DFT results

Calculations on a neutral vacant Sb site (VSb) in Sn3Sb4 in P-43m (Sb-rich limit, 28-atom supercell) with HSE06 (remark: doubtful: it includes the strain energy of another functional's geometry) yield a ΔEf of 1.4 eV.
Calculations on a neutral Ba antisite on the La site (BaLa) in LaBaTe2 in P4/mmm (32-atom cell, μi = μi(pure element)) with r2SCAN+D4 yield a ΔEf of -0.8 eV.
Calculations on a neutral Pb antisite on the Fe site (PbFe) in Pb2FeLiO6 in R3 (40-atom cell, μi = μi(pure element)) with LDA (remark: doubtful: it includes the strain energy of another functional's geometry) yield a ΔEf of 2.6 eV.
With PBEsol, we obtain for a neutral vacant N site (VN) (next to 3 Al and 1 In) in Al3In2N5 in C2 (30-atom cell, μi = μi(pure element)) a ΔEf of 4.2 eV.
Calculations on a neutral vacant Pt site (VPt) in InPtZr in F-43m (24-atom cell, μi = μi(pure element)) with r2SCAN yield a ΔEf of 3.2 eV.
With TM, we obtain for a neutral vacant Ta site (VTa) in NbTaSr2O6 in P4/mmm (40-atom cell, μi = μi(pure element)) (remark: doubtful: it includes the strain energy of another functional's geometry) a ΔEf of 1.5 eV.
Calculations on a neutral Pt antisite on the Fe site (PtFe) in Ni12PtFe2Mn in I4/mmm (32-atom cell, μi = μi(pure element)) with r2SCAN yield a ΔEf of 0.3 eV.
Calculations on a neutral Y interstitial in Y8CGe3Te4 in R-3m (32-atom cell, from the pure elements) with r2SCAN+rVV10 (remark: doubtful) yield a ΔEf of 2.6 eV.